First-principles data

- 2H-CuO2Y in P63/mmc: DFT (PBE) volume 15.6 Å³/atom
- Ag3Cd3Sn2 in Pmm2, +2.25% [001]/[100] shear strain: PBE+D3 density of states within about 0.2 eV of the Fermi level 0.313 states/eV per atom
- tetragonal perovskite BTO: GW (G0W0@PBE) computed smallest direct gap 3.656 eV; vs measured: smallest direct gap = 3.05 eV (298 K, optical absorption)
- NbSi6W2 in C222: PW91 density of states within about 0.2 eV of the Fermi level 0.248 states/eV per atom
- K2O4ZnZr in F-43m: MACE-MPA-0 (machine-learned potential) lowest optical phonon at the zone centre (negative if imaginary) -171.1 cm⁻¹
- YNiSn2O7 in Cmme: PBE+U energy of formation -2.19 eV/atom
- AlLa2O6Sc in P4/mmm, at a pressure of 3 GPa: DFT (PBEsol) lattice constant a 3.908 Å, lattice constant c 7.686 Å, density 6.306 g/cm³, mean distance to the nearest neighbour 2.058 Å
- Ga2CS in R3m, -2% uniaxial strain along [0001]: DFT (PBE) lowest optical phonon at the zone centre (negative if imaginary) 101.3 cm⁻¹